Computed values

## RbAlO<sub>2</sub> (Fd-3m), biaxially strained by -0.8% in the (111) plane
PET-OMAD-S (machine-learned potential) results
energy relative to the unstrained cell: 1.436 meV/atom
mean in-plane stress, positive in tension: -1.766 GPa

## MgSn<sub>2</sub>O<sub>5</sub> (Cmcm), +1% uniaxial strain parallel to [010]
rigid-ion Morse (force field) results
energy relative to the unstrained cell: 0.803 meV/atom
uniaxial stress, positive in tension: 1.984 GPa

## SrAuSi<sub>3</sub> (I4mm), biaxially strained by +1.5% in the (001) plane
revPBE+D3(BJ) results
remark: doubtful
energy relative to the unstrained cell: 4.080 meV/atom

## GeSi<sub>2</sub>O<sub>6</sub> (C222), biaxially strained by +1.2% in the (100) plane
MACE-MPA-0 (machine-learned potential) results
energy relative to the unstrained cell: 2.358 meV/atom
mean in-plane stress, positive in tension: 2.118 GPa